{"formula": "one F atom replacing one O atom in amorphous In-Zn oxide (In:Zn atomic ratio 1:2)", "case": "site mean", "xc": "DD-PBE0", "remark": "a learned potential made the glass; not checked against measurements; some of the neutral vacancies are shallow in r2SCAN, and may ionise in a larger cell", "Fermi level, counted upwards from the conduction band minimum, at which the ion takes two electrons and parts into a neutral O vacancy and a distant ion (charge +1) [eV]": 0.41}
{"formula": "chlorine-doped anatase TiO₂ (I41/amd), 1.56% O-site substitution, 9.1×10²⁰ cm⁻³", "case": "periodic array of neutral dopants, undoped r2SCAN lattice, site symmetry m, no SOC", "xc": "r²SCAN", "remark": "not checked against measurements; another form is close in energy, and other methods may prefer it", "Fermi level position with respect to the conduction band edge (EF − Ec) [eV]": 0.299}